Calculated properties

Compound  Symmetry  System  Functional  a-axis lattice thermal conductivity of a single 100 nm grain [W/m·K]  Single-grain lattice thermal conductivity κl (b axis, 100 nm grain) [W/m·K]  c-axis κph within one 100 nm crystallite [W/m·K]
ordered inverse spinel Mg2MnO4  -  300 K  r2SCAN+U  11  11  12
MnGeTeO6  P-31c, #163  600 K  r2SCAN+U  4.8  4.8  2.2
AgIn2SbTe2  Cmc2_1, #36  300 K  r2SCAN+rVV10  1.0  0.89  0.94
Sr2ZnPN  P2_1/m, #11  600 K  r²SCAN  1.4  2.4  1.3
tetragonal spinel CoMn2O4  -  300 K  r2SCAN+U  12  12  6.0
orthorhombic SiP  Cmc21  at 300 K  r2SCAN+rVV10  34  8.2  0.89
MnOF  P4_12_12, #92  300 K  r2SCAN+U  7.6  7.6  11
Ba3MgSi2  Ibam, #72  300 K  r²SCAN  0.94  0.95  1.4
ZnGeF6  R-3, #148  600 K  r²SCAN  2.3  2.3  3.0
BaZn2Sb2  Pnma, #62  300 K  r2SCAN+rVV10  0.78  1.9  0.90
KMgP  P4/nmm, #129  600 K  r²SCAN  2.4  2.4  0.86
ZnGaCrO4  Imma  at 600 K  r2SCAN+U  6.8  6.9  6.5